Computed values

According to MACE-MPA-0+D3(BJ) (machine-learned potential), BaHfSb2O8 (P-3m1) has a heat of formation of -2.23 eV per atom.
At the GGA-PBEsol level, In4C3 (No. 166) shows a heat of formation of 0.98 eV per atom.
According to r²SCAN, Ga2SeTe2 (No. 44) has a heat of formation of -0.49 eV per atom.
According to RPA@r2SCAN, Hf2Zr3N4 (P-3m1) has a heat of formation of -1.65 eV per atom.
At the GGA-PBEsol level, Nb2AgO6 (P-1) (remark: doubtful) shows a heat of formation of -2.15 eV per atom.
At the MACE-MPA-0 (machine-learned potential) level, SrPbTeO6 (No. 149) shows a heat of formation of -1.70 eV per atom.
At the GGA-PBEsol level, Ba4AlInSn2Sb2 (No. 6) shows a heat of formation of -0.73 eV per atom.
At the SCAN level, TaRhAuZn (No. 119) (remark: doubtful: it includes the strain energy of another functional's geometry) shows a heat of formation of -0.29 eV per atom.
At the PET-MAD-S 1.6 (machine-learned potential) level, HgBe4SSe4 (No. 160) shows a heat of formation of -0.76 eV per atom.
At the GGA-PBEsol level, CsRbSn2O3 (No. 166) shows a heat of formation of -1.47 eV per atom.
According to RPA@r2SCAN, Ti3WC2N2 (R-3m) has a heat of formation of -1.12 eV per atom.
According to r²SCAN, ZrPtSn2S8 (No. 12) has a heat of formation of -0.76 eV per atom.
According to PET-MAD-S 1.6 (machine-learned potential), Al4GaP5 (No. 82) has a heat of formation of -0.69 eV per atom.
According to PET-OMAD-S (machine-learned potential), ZrAl2N (No. 65) has a heat of formation of -0.66 eV per atom.
At the rev-vdW-DF2 level, Bi3InS2Te4 (R3m) shows a heat of formation of -0.31 eV per atom.
At the rVV10 level, C4Br4S3 (No. 2) shows a heat of formation of 0.02 eV per atom.